Calculated properties

compound; symmetry; system; functional; remark; surface energy σ [J/m2]
Hf2Co2Zn (100) surface; Immm; 8.0 Å film; HSE12; doubtful: it includes the strain energy of another functional's geometry; 2.05
CaRuCoSi2; I-4m2; (100) surface, 8.0 Å film; MS-B86bl; doubtful: it includes the strain energy of another functional's geometry; 1.93
Sc2RhZn (110) surface; Fm-3m; 6.9 Å film; r2SCAN; -; 1.41
Nb4WSi3 (101) surface; I4/mcm; 11.2 Å film; r2SCAN+SOC; doubtful: it includes the strain energy of another functional's geometry; 2.39
NaNiO6I (11-20) surface; P312; 9.9 Å film; HSE06; -; 0.91
Ta2Co2Al (100) surface; P4/mbm; 13.6 Å film; AM05; doubtful: it includes the strain energy of another functional's geometry; 3.07
In2PSb (010) surface; Cm; 10.9 Å film; r2SCAN+SOC; doubtful: it includes the strain energy of another functional's geometry; 0.50
HgZn2O3 (010) surface; Fdd2; 15.3 Å film; PBEsol; -; 0.61
LaRuFeSi2 (100) surface; I-4m2; 8.2 Å film; PBEsol; -; 2.09
TbPtP (11-20) surface; P-6m2; 4.1 Å film; PBEsol; -; 1.59
MgCdZnSe3; Imm2; (010) surface, 4.2 Å film; r2SCAN+D3(BJ); -; 0.48
nickel(II) stannate (0001) surface; R-3; 9.2 Å film; MACE-MPA-0 (machine-learned potential); -; 1.60